{"formula": "BaLaMg2Rh", "sg": "P4/mmm", "xc": "r2SCAN", "states at the Fermi level per eV per atom of its element (Ba 5d)": 1.03, "states at the Fermi level per eV per atom of its element (La 5d)": 0.71, "states at the Fermi level per eV per atom of its element (La 4f)": 0.094, "states at the Fermi level per eV per atom of its element (Rh 4d)": 0.24}
{"formula": "PtMnCuS4", "sg": "Imma, No. 74", "xc": "r2SCAN", "states at the Fermi level per eV per atom of its element (Cu 3d)": 0.042, "states at the Fermi level per eV per atom of its element (Mn 3d)": 0.16, "states at the Fermi level per eV per atom of its element (Pt 5d)": 0.040, "states at the Fermi level per eV per atom of its element (S 3p)": 0.073}
{"formula": "BiSnLa4Te2", "sg": "P2/m, No. 10", "xc": "r²SCAN+rVV10", "states at the Fermi level per eV per atom of its element (La 5d)": 0.44, "states at the Fermi level per eV per atom of its element (La 4f)": 0.072, "states at the Fermi level per eV per atom of its element (Sn 5s)": 0.001, "states at the Fermi level per eV per atom of its element (Sn 5p)": 0.12, "states at the Fermi level per eV per atom of its element (Bi 6s)": 0.001, "states at the Fermi level per eV per atom of its element (Bi 6p)": 0.069}
{"formula": "SnIr2LaAs", "sg": "P4/nmm, No. 129", "xc": "r2SCAN", "states at the Fermi level per eV per atom of its element (As 4p)": 0.20}
{"formula": "Sr2Ni5Zn5", "sg": "Pmmm", "xc": "r2SCAN", "states at the Fermi level per eV per atom of its element (Sr 4d)": 0.37, "states at the Fermi level per eV per atom of its element (Ni 3d)": 0.47, "states at the Fermi level per eV per atom of its element (Zn 3d)": 0.011}
{"formula": "Zn2Au5Ca5", "sg": "C2/m, No. 12", "xc": "r2SCAN", "states at the Fermi level per eV per atom of its element (Ca 3d)": 0.46, "states at the Fermi level per eV per atom of its element (Au 5d)": 0.047, "states at the Fermi level per eV per atom of its element (Zn 3d)": 0.005}
{"formula": "CuNbSi", "sg": "P4/nmm, No. 129", "xc": "r2SCAN", "states at the Fermi level per eV per atom of its element (Nb 4d)": 0.34, "states at the Fermi level per eV per atom of its element (Cu 3d)": 0.027, "states at the Fermi level per eV per atom of its element (Si 3p)": 0.044}
{"formula": "PtBi2Te", "sg": "R-3m", "xc": "r²SCAN+rVV10", "states at the Fermi level per eV per atom of its element (Pt 5d)": 0.22, "states at the Fermi level per eV per atom of its element (Bi 6s)": 0.030, "states at the Fermi level per eV per atom of its element (Bi 6p)": 0.52, "states at the Fermi level per eV per atom of its element (Te 5s)": 0.030, "states at the Fermi level per eV per atom of its element (Te 5p)": 0.45}
{"formula": "lonsdaleite-type tin", "xc": "r2SCAN", "states at the Fermi level per eV per atom of its element (Sn 5s)": 0.001, "states at the Fermi level per eV per atom of its element (Sn 5p)": 0.019}
{"formula": "Ti5P3", "sg": "P6_3/mcm, No. 193", "xc": "r2SCAN", "states at the Fermi level per eV per atom of its element (Ti 3d)": 1.23, "states at the Fermi level per eV per atom of its element (P 3p)": 0.070}
{"formula": "YbSeO4", "sg": "Cmcm, No. 63", "xc": "r2SCAN", "states at the Fermi level per eV per atom of its element (Yb 5d)": 0.004, "states at the Fermi level per eV per atom of its element (Yb 4f)": 2.98, "states at the Fermi level per eV per atom of its element (Se 4p)": 0.002, "states at the Fermi level per eV per atom of its element (O 2p)": 0.005}
{"formula": "BiSn2Au", "sg": "Cmcm, No. 63", "xc": "r²SCAN+rVV10", "states at the Fermi level per eV per atom of its element (Au 5d)": 0.091, "states at the Fermi level per eV per atom of its element (Sn 5s)": 0.090, "states at the Fermi level per eV per atom of its element (Sn 5p)": 0.31, "states at the Fermi level per eV per atom of its element (Bi 6s)": 0.031, "states at the Fermi level per eV per atom of its element (Bi 6p)": 0.37}
{"formula": "AlBiSbO6", "sg": "P-31c, No. 163", "xc": "r2SCAN", "states at the Fermi level per eV per atom of its element (Bi 6s)": 0.49, "states at the Fermi level per eV per atom of its element (Bi 6p)": 0.016, "states at the Fermi level per eV per atom of its element (Al 3p)": 0.017, "states at the Fermi level per eV per atom of its element (Sb 5s)": 0.006, "states at the Fermi level per eV per atom of its element (Sb 5p)": 0.019, "states at the Fermi level per eV per atom of its element (O 2p)": 0.24}
{"formula": "Cs3Ag2I7", "sg": "I4/mmm", "xc": "r²SCAN+rVV10", "states at the Fermi level per eV per atom of its element (Ag 4d)": 0.23, "states at the Fermi level per eV per atom of its element (I 5p)": 0.31}
{"formula": "Ti2PaLi2S6", "sg": "C2/m, No. 12", "xc": "r2SCAN", "states at the Fermi level per eV per atom of its element (Pa 6d)": 0.047, "states at the Fermi level per eV per atom of its element (Pa 5f)": 0.48, "states at the Fermi level per eV per atom of its element (Ti 3d)": 0.70, "states at the Fermi level per eV per atom of its element (S 3p)": 0.038}
{"formula": "In2PdMg2", "sg": "I4_1/amd, No. 141", "xc": "r2SCAN", "states at the Fermi level per eV per atom of its element (Pd 4d)": 0.16, "states at the Fermi level per eV per atom of its element (In 5s)": 0.11, "states at the Fermi level per eV per atom of its element (In 5p)": 0.56}
{"formula": "YGa2Sn", "sg": "P4/mmm", "xc": "r2SCAN", "states at the Fermi level per eV per atom of its element (Y 4d)": 0.48, "states at the Fermi level per eV per atom of its element (Ga 4s)": 0.14, "states at the Fermi level per eV per atom of its element (Ga 4p)": 0.31, "states at the Fermi level per eV per atom of its element (Sn 5s)": 0.057, "states at the Fermi level per eV per atom of its element (Sn 5p)": 0.37}
{"formula": "Ru5V4Ti", "sg": "P4/mmm, No. 123", "xc": "r2SCAN", "states at the Fermi level per eV per atom of its element (Ti 3d)": 0.39, "states at the Fermi level per eV per atom of its element (V 3d)": 1.41, "states at the Fermi level per eV per atom of its element (Ru 4d)": 0.49}
{"formula": "Ga4Pd13Y6", "sg": "Im-3m, No. 229", "xc": "r2SCAN", "states at the Fermi level per eV per atom of its element (Y 4d)": 0.57, "states at the Fermi level per eV per atom of its element (Pd 4d)": 0.15, "states at the Fermi level per eV per atom of its element (Ga 4s)": 0.039, "states at the Fermi level per eV per atom of its element (Ga 4p)": 0.59}
{"formula": "GaIrSc2", "sg": "Fm-3m, No. 225", "xc": "r2SCAN", "states at the Fermi level per eV per atom of its element (Sc 3d)": 0.43, "states at the Fermi level per eV per atom of its element (Ir 5d)": 0.39, "states at the Fermi level per eV per atom of its element (Ga 4s)": 0.049, "states at the Fermi level per eV per atom of its element (Ga 4p)": 0.26}
{"formula": "Hf5O2N5", "sg": "C2/m", "xc": "r2SCAN", "states at the Fermi level per eV per atom of its element (Hf 5d)": 0.14, "states at the Fermi level per eV per atom of its element (O 2p)": 0.010, "states at the Fermi level per eV per atom of its element (N 2p)": 0.037}
{"formula": "Pd6TaSc", "sg": "P4/mmm, No. 123", "xc": "r2SCAN", "states at the Fermi level per eV per atom of its element (Sc 3d)": 0.050, "states at the Fermi level per eV per atom of its element (Ta 5d)": 1.06, "states at the Fermi level per eV per atom of its element (Pd 4d)": 0.073}
{"formula": "Co4Fe5", "sg": "I4/mmm, No. 139", "xc": "r2SCAN", "states at the Fermi level per eV per atom of its element (Fe 3d)": 0.33, "states at the Fermi level per eV per atom of its element (Co 3d)": 0.35}
{"formula": "PdCo2Ge2", "sg": "P4/mbm, No. 127", "xc": "r2SCAN", "states at the Fermi level per eV per atom of its element (Co 3d)": 0.79, "states at the Fermi level per eV per atom of its element (Pd 4d)": 0.31, "states at the Fermi level per eV per atom of its element (Ge 4s)": 0.026, "states at the Fermi level per eV per atom of its element (Ge 4p)": 0.17}
{"formula": "Pd4Ca3P4", "sg": "Immm, No. 71", "xc": "r2SCAN", "states at the Fermi level per eV per atom of its element (Ca 3d)": 0.25, "states at the Fermi level per eV per atom of its element (Pd 4d)": 0.42, "states at the Fermi level per eV per atom of its element (P 3p)": 0.51}
{"formula": "Sn3GeSe4", "sg": "P2/c", "xc": "r²SCAN+rVV10", "states at the Fermi level per eV per atom of its element (Sn 5s)": 0.002, "states at the Fermi level per eV per atom of its element (Sn 5p)": 0.005, "states at the Fermi level per eV per atom of its element (Ge 4s)": 0.001, "states at the Fermi level per eV per atom of its element (Ge 4p)": 0.005, "states at the Fermi level per eV per atom of its element (Se 4p)": 0.003}
{"formula": "V6MnGa", "sg": "Pm-3", "xc": "r2SCAN", "states at the Fermi level per eV per atom of its element (V 3d)": 0.57, "states at the Fermi level per eV per atom of its element (Mn 3d)": 0.52, "states at the Fermi level per eV per atom of its element (Ga 4s)": 0.012, "states at the Fermi level per eV per atom of its element (Ga 4p)": 0.069}
{"formula": "BaSr4Fe5O15", "sg": "P4/mmm", "xc": "r²SCAN+U", "states at the Fermi level per eV per atom of its element (Ba 5d)": 0.002, "states at the Fermi level per eV per atom of its element (Sr 4d)": 0.002, "states at the Fermi level per eV per atom of its element (Fe 3d)": 0.10, "states at the Fermi level per eV per atom of its element (O 2p)": 0.15}
{"formula": "RuMg2Sc3", "sg": "Cmmm, No. 65", "xc": "r2SCAN", "states at the Fermi level per eV per atom of its element (Sc 3d)": 0.43, "states at the Fermi level per eV per atom of its element (Ru 4d)": 0.16}
{"formula": "CaYRu2Si4", "sg": "Pm", "xc": "r2SCAN", "states at the Fermi level per eV per atom of its element (Ca 3d)": 0.24, "states at the Fermi level per eV per atom of its element (Y 4d)": 0.49, "states at the Fermi level per eV per atom of its element (Ru 4d)": 0.44, "states at the Fermi level per eV per atom of its element (Si 3p)": 0.17}
{"formula": "Cd2YbGd", "sg": "Fm-3m, No. 225", "xc": "r2SCAN", "states at the Fermi level per eV per atom of its element (Gd 5d)": 0.85, "states at the Fermi level per eV per atom of its element (Gd 4f)": 0.038, "states at the Fermi level per eV per atom of its element (Yb 5d)": 0.49, "states at the Fermi level per eV per atom of its element (Yb 4f)": 1.12, "states at the Fermi level per eV per atom of its element (Cd 4d)": 0.009}
{"formula": "W5V4Ta", "sg": "P4/mmm, No. 123", "xc": "r2SCAN", "states at the Fermi level per eV per atom of its element (Ta 5d)": 0.47, "states at the Fermi level per eV per atom of its element (V 3d)": 0.82, "states at the Fermi level per eV per atom of its element (W 5d)": 0.62}